crystal & system & theory & remark & distance from the Sb atom to its nearest neighbour, N (charge -5) [Å] & displacement of the Sb atom from the lattice site (charge -5) [Å] \\
\hline
alpha-silicon nitride & Sb$_{\mathrm{Si}}$, on the 6c site with 4 N neighbours at a mean 1.74 Å & r2SCAN & this charge state isn't settled & 2.23 & 0.61 \\